β-Si3N4(0001) slab terminated by 6.0 NH2 and 6.0 NH per square nanometer of surface, C atom (in C3NiO3; bonded to O and Ni; one of 3 alike) of the adsorbed product of the step Ni(CO)4 → Ni(CO)3* + CO, adsorbed at a surface density of 0.67 × 10¹⁴ per cm² by r2SCAN+rVV10 (remark: the product may have lower forms) → bond length C-O 1.15 Å, bond length C-Ni 1.77 Å, height above the adsorbate-free surface's top heavy atom 2.7 Å